V7Ta6 in R-3m, Se at an interstitial site (Se_i) | r2SCAN meta-GGA | ΔV_rel(Se_i) 19.4 Å3 | change in total cell magnetisation on addition of one selenium atom 0.00 μ_B